First-principles data

With transition-state theory on optB88-vdW//r2SCAN+rVV10, we obtain for the reaction Ru(PhEt)(Et-chd) → Ru(Et-chd)* + PhEt* (Ru(PhEt)(Et-chd) = (1-ethyl-1,4-cyclohexadiene)(ethylbenzene)ruthenium) at a full inhibitor layer of aniline (bound by aniline → C6H6N* + ½ H2; 5.4 per nm²) on clean Cu(111) (1.48 nm² cell, gas at 10 Pa) (remark: not checked against measurements; a by-product's leaving isn't counted; a higher saddle may lie on the way; a surface atom is drawn up, over an unknown barrier; from a constrained structure, not a true saddle; the product can fall back, so it assumes a further step that takes 1 s; with estimated vibrations) a log10 of the net rate per site in s⁻¹ at 150 °C, ignoring competing reactions of -26.8, a log10 of the net rate per site in s⁻¹ at 250 °C, ignoring competing reactions of -24.0 and a log10 of the net rate per site in s⁻¹ at 350 °C, ignoring competing reactions of -22.1. With transition-state theory on HSE06-D3(BJ)//r2SCAN+rVV10, we obtain for the reaction O-H* + HfCp(NMe2)3 → O-Hf(C5H5)(NMe2)2* + HNMe2 (HfCp(NMe2)3 = (cyclopentadienyl)tris(dimethylamido)hafnium) at a full inhibitor layer of CF3COOH (bound by CF3COOH + OH* → C2O2F3* + H2O; 3.4 per nm²), less one molecule per cell, on a-SiO2 slab with 4.1 surface OH per nm² (1.45 nm² cell, gas at 10 Pa) (remark: not checked against measurements; one patch of a glass that a learned potential made; the slab has a lower form; with estimated vibrations) a log10 of the net rate per site in s⁻¹ at 150 °C, ignoring competing reactions of 3.5, a log10 of the net rate per site in s⁻¹ at 250 °C, ignoring competing reactions of 2.2 and a log10 of the net rate per site in s⁻¹ at 350 °C, ignoring competing reactions of 1.3. With transition-state theory on optB88-vdW//r2SCAN+rVV10, we obtain for the reaction Hf(NO3)4 → Hf(NO3)3* + NO3* at a full inhibitor layer of acetic acid (bound by AcOH + OH* → C2H3O2* + H2O; 6.7 per nm²), less one molecule per cell, on a-HfO2 slab with 6.7 surface OH per nm² (1.19 nm² cell, gas at 10 Pa) (remark: not checked against measurements; an unconfirmed saddle; one patch of a glass that a learned potential made; the product can fall back, so it assumes a further step that takes 1 s; with estimated vibrations) a log10 of the net rate per site in s⁻¹ at 150 °C, ignoring competing reactions of -12.8, a log10 of the net rate per site in s⁻¹ at 250 °C, ignoring competing reactions of -11.9 and a log10 of the net rate per site in s⁻¹ at 350 °C, ignoring competing reactions of -12.5. Calculations on the reaction [C6H5N]H* + InMe3 → [C6H5N]InMe2* + CH4 (InMe3 = trimethylindium) at a full inhibitor layer of aniline (bound by aniline + OH* → C6H6N* + H2O; 4.5 per nm²), less one molecule per cell, on a-Al2O3 slab with 7.2 surface OH per nm² (1.11 nm² cell, gas at 10 Pa) with transition-state theory on rev-vdW-DF2//r2SCAN+rVV10 (remark: not checked against measurements; one patch of a glass that a learned potential made; the slab has a lower form; with estimated vibrations) yield a log10 of the net rate per site in s⁻¹ at 150 °C, ignoring competing reactions of -7.6, a log10 of the net rate per site in s⁻¹ at 250 °C, ignoring competing reactions of -6.5 and a log10 of the net rate per site in s⁻¹ at 350 °C, ignoring competing reactions of -5.7. With transition-state theory on optB88-vdW//r2SCAN+rVV10, we obtain for the reaction [CH3O]* + Mo(CO)6 → [CH3O]Mo(CO)5* + CO at a full inhibitor layer of trimethoxy(propyl)silane (bound by Si(nPr)(OMe)3 → SiC5H13O2* + CH3O*; 1.7 per nm²) on pristine TiN(100) (1.78 nm² cell, gas at 10 Pa) (remark: not checked against measurements; an unconfirmed saddle; the separated products may be too high; with estimated vibrations) a log10 of the net rate per site in s⁻¹ at 150 °C, ignoring competing reactions of -7.2, a log10 of the net rate per site in s⁻¹ at 250 °C, ignoring competing reactions of -6.2 and a log10 of the net rate per site in s⁻¹ at 350 °C, ignoring competing reactions of -5.5. With transition-state theory on r2SCAN+rVV10, we obtain for the reaction [C6H6N]* + Ta(NMe2)5 → NMe2* + [C6H6N]Ta(NMe2)4* (Ta(NMe2)5 = pentakis(dimethylamido)tantalum) at a full inhibitor layer of aniline (bound by aniline → C6H6N* + ½ H2; 3.9 per nm²) on bare cubic TaN(100), distorted (1.54 nm² cell, gas at 10 Pa) (remark: not checked against measurements; from a constrained structure, not a true saddle; its electronic state is in doubt; the final products' energy is unknown; the ideal slab's distortion is peculiar to this cell; with estimated vibrations) a log10 of the net rate per site in s⁻¹ at 150 °C, ignoring competing reactions of -89.0, a log10 of the net rate per site in s⁻¹ at 250 °C, ignoring competing reactions of -73.1 and a log10 of the net rate per site in s⁻¹ at 350 °C, ignoring competing reactions of -62.2. Calculations on the reaction AlCl3 → AlCl2* + Cl* at a full inhibitor layer of aniline (bound by aniline → C6H6N* + ½ H2; 2.6 per nm²) on clean Mo(110) (1.54 nm² cell, gas at 10 Pa) with transition-state theory on optB88-vdW//r2SCAN+rVV10 (remark: not checked against measurements; the inhibitors move aside, over an unknown barrier; the product can fall back, so it assumes a further step that takes 1 s; with estimated vibrations) yield a log10 of the net rate per site in s⁻¹ at 150 °C, ignoring competing reactions of -15.7, a log10 of the net rate per site in s⁻¹ at 250 °C, ignoring competing reactions of -12.7 and a log10 of the net rate per site in s⁻¹ at 350 °C, ignoring competing reactions of -10.7. With transition-state theory on optB88-vdW//r2SCAN+rVV10, we obtain for the reaction [C6H5N]H* + SiH(NMe2)3 → [C6H5N]SiH(NMe2)2* + HNMe2 (SiH(NMe2)3 = tris(dimethylamino)silane) at a full inhibitor layer of aniline (bound by aniline → C6H6N* + ½ H2; 2.7 per nm²) on clean W(110) (1.48 nm² cell, gas at 10 Pa) (remark: not checked against measurements; with estimated vibrations) a log10 of the net rate per site in s⁻¹ at 150 °C, ignoring competing reactions of -17.3, a log10 of the net rate per site in s⁻¹ at 250 °C, ignoring competing reactions of -14.8 and a log10 of the net rate per site in s⁻¹ at 350 °C, ignoring competing reactions of -13.0. With transition-state theory on rev-vdW-DF2//r2SCAN+rVV10, we obtain for the reaction [C6H5N]H* + Hf(NMe2)4 → [C6H5N]Hf(NMe2)3* + HNMe2 (Hf(NMe2)4 = tetrakis(dimethylamido)hafnium) at a full inhibitor layer of aniline (bound by aniline → C6H6N* + ½ H2; 4.0 per nm²) on Ru(0001), with a quarter layer of O in hcp hollows (2×2) (1.76 nm² cell, gas at 10 Pa) (remark: not checked against measurements; from a constrained structure, not a true saddle; the final products' energy is unknown; with estimated vibrations) a log10 of the net rate per site in s⁻¹ at 150 °C, ignoring competing reactions of -51.0, a log10 of the net rate per site in s⁻¹ at 250 °C, ignoring competing reactions of -42.3 and a log10 of the net rate per site in s⁻¹ at 350 °C, ignoring competing reactions of -36.4. Calculations on the reaction Ru(EtCp)2 → C14H17Ru* + H* (by C-H scission; Ru(EtCp)2 = bis(ethylcyclopentadienyl)ruthenium) at a full inhibitor layer of 3-hexyne (bound by hexyne + H* → C6H11*; 2.7 per nm²) on amorphous MoO3 surface bearing 4.1 OH groups per square nanometer, a model of the native oxide on Mo metal (1.46 nm² cell, gas at 10 Pa) with transition-state theory on r2SCAN+rVV10 (remark: not checked against measurements; a higher saddle may lie on the way; no saddle was found; one patch of a glass that a learned potential made; the product can fall back, so it assumes a further step that takes 1 s; the products lie above the transition state; with estimated vibrations) yield a log10 of the net rate per site in s⁻¹ at 150 °C, ignoring competing reactions of -11.9, a log10 of the net rate per site in s⁻¹ at 250 °C, ignoring competing reactions of -12.3 and a log10 of the net rate per site in s⁻¹ at 350 °C, ignoring competing reactions of -12.5. Calculations on the reaction MoO2(acac)2 → MoO2(acac)* + acac* (opening one of the surface's Si-Si bonds; MoO2(acac)2 = bis(acetylacetonato)dioxomolybdenum) on Si(100)-(2×1), with one H on each dimer atom (2.36 nm² cell, gas at 10 Pa) with transition-state theory on HSE06-D3(BJ)//r2SCAN+rVV10 (remark: r2SCAN+rVV10 missed its lab check on sticking probabilities; a higher saddle may lie on the way; an unconfirmed saddle; other bonds change too; the product can fall back, so it assumes a further step that takes 1 s; with estimated vibrations) yield a log10 of the net rate per site in s⁻¹ at 150 °C, ignoring competing reactions of -11.4, a log10 of the net rate per site in s⁻¹ at 250 °C, ignoring competing reactions of -9.7, a log10 of the net rate per site in s⁻¹ at 350 °C, ignoring competing reactions of -8.7 and a log10 of the net rate per site in s⁻¹ at 450 °C, ignoring competing reactions of -9.2. Calculations on the reaction O-H* + HfCp(NMe2)3 → O-Hf(C5H5)(NMe2)2* + HNMe2 (HfCp(NMe2)3 = (cyclopentadienyl)tris(dimethylamido)hafnium) on hydroxylated hexagonal La2O3(0001), with 10.0 OH per nm² (1.20 nm² cell, gas at 10 Pa) with transition-state theory on HSE06-D3(BJ)//r2SCAN+rVV10 (remark: r2SCAN+rVV10 missed its lab check on sticking probabilities; includes a rearrangement of the surface; the slab has a lower form; the surface has many forms, and lower ones may exist) yield a log10 of the net rate per site in s⁻¹ at 150 °C, ignoring competing reactions of 4.1, a log10 of the net rate per site in s⁻¹ at 250 °C, ignoring competing reactions of 4.1, a log10 of the net rate per site in s⁻¹ at 350 °C, ignoring competing reactions of 4.0 and a log10 of the net rate per site in s⁻¹ at 450 °C, ignoring competing reactions of 3.4. Calculations on the reaction [C8H18O3P]* + Ru(tmm)(CO)3 → [C8H18O3P]Ru(tmm)(CO)2* + CO (Ru(tmm)(CO)3 = tricarbonyl(trimethylenemethane)ruthenium) at a full inhibitor layer of octylphosphonic acid (bound by OctPO3H2 + NH2* → PC8H18O3* + NH3; 4.3 per nm²), less one molecule per cell, on amorphous Si3N4 with surface densities of 4.3 NH2 and 4.3 NH per nm² (1.16 nm² cell, gas at 10 Pa) with transition-state theory on r2SCAN+rVV10 (remark: not checked against measurements; a lower path may exist; a structure isn't fully relaxed; energies may be too low, as the slab itself rearranged; from a constrained structure, not a true saddle; its edge-sharing tetrahedra may be unusually reactive; one patch of a glass that a learned potential made; the final products' energy is unknown; the reference layer relaxed to a lower form; the slab has a lower form; with estimated vibrations) yield a log10 of the net rate per site in s⁻¹ at 150 °C, ignoring competing reactions of -54.1, a log10 of the net rate per site in s⁻¹ at 250 °C, ignoring competing reactions of -43.8 and a log10 of the net rate per site in s⁻¹ at 350 °C, ignoring competing reactions of -36.8. Calculations on the reaction Ru(tmm)(CO)3 → Ru(tmm)(CO)2* + CO* (Ru(tmm)(CO)3 = tricarbonyl(trimethylenemethane)ruthenium) at a full inhibitor layer of trimethoxy(propyl)silane (bound by Si(nPr)(OMe)3 → SiC6H15O3* + ½ H2; 1.4 per nm²) on clean Co(0001) (1.47 nm² cell, gas at 10 Pa) with transition-state theory on optB88-vdW//r2SCAN+rVV10 (remark: not checked against measurements; from a constrained structure, not a true saddle; the inhibitors move aside, over an unknown barrier; the product can fall back, so it assumes a further step that takes 1 s; with estimated vibrations) yield a log10 of the net rate per site in s⁻¹ at 350 °C, ignoring competing reactions of 3.5.